{"formula": "Ca2Pd6Sn", "sg": "P-3m1", "case": "(0001) face, 11.9 Å thick film", "xc": "DFT-LDA", "remark": "doubtful: it includes the strain energy of another functional's geometry", "surface energy [J/m2]": 1.24}
{"formula": "LaCuIrGe2", "sg": "I-4m2", "case": "(100) face, 6.3 Å thick film", "xc": "r2SCAN meta-GGA", "mean NN distance [Å]": 2.531, "distance between the top and bottom atomic planes of the slab [Å]": 4.804, "shortest interatomic contact [Å]": 2.375}
{"formula": "Co2NiCuAl4", "sg": "P4mm", "case": "Mn on the Ni site, site fraction 1/4", "xc": "PBEsol+DMFT", "highest long-lived on-site d-electron moment in the paramagnetic (PM) phase [μB]": 0.602, "maximum equal-time d-shell moment [μB]": 1.901}
{"formula": "Ba2IrPtGe", "sg": "P4/nmm", "xc": "r2SCAN meta-GGA", "density of states N(E) averaged over approximately E_F ± 0.4 eV [states/eV per atom]": 0.393}